Simulation summary

At the RPBE at r2SCAN's lattice level, the B_{Al}–V_{Al} complex in 2H-aluminum nitride (C1 geometry, q = -1) shows a shortest B–N bond length at the defect of 1.573 Å.